{"compound": "zinc-blende SiC", "system": "B replacing Si, charge -1, no free-carrier scattering, 1e20 defects/cm³", "method": "r²SCAN + T-matrix and Boltzmann transport", "remark": "this method missed its lab check on dopants that give free carriers; the defect's scattering is probably a little low", "mode-averaged phonon-defect scattering rate at ν = 2 THz [ns⁻¹]": 0.027, "mode-averaged phonon-defect scattering rate at ν = 3 THz [ns⁻¹]": 0.14, "mode-averaged phonon-defect scattering rate at ν = 4 THz [ns⁻¹]": 0.44, "mode-averaged phonon-defect scattering rate at ν = 6 THz [ns⁻¹]": 2.3, "mode-averaged phonon-defect scattering rate at ν = 8 THz [ns⁻¹]": 11, "mode-averaged phonon-defect scattering rate at ν = 12 THz [ns⁻¹]": 79}
{"compound": "B4 ZnO", "system": "In replacing Zn, charge +1, no free-carrier scattering, 1e20 defects/cm³", "method": "r²SCAN + T-matrix and Boltzmann transport", "remark": "this method missed its lab check on dopants that give free carriers; the defect's scattering is probably a little low", "mode-averaged phonon-defect scattering rate at ν = 1.5 THz [ns⁻¹]": 3.0, "mode-averaged phonon-defect scattering rate at ν = 2 THz [ns⁻¹]": 23, "mode-averaged phonon-defect scattering rate at ν = 3 THz [ns⁻¹]": 34, "mode-averaged phonon-defect scattering rate at ν = 4 THz [ns⁻¹]": 19}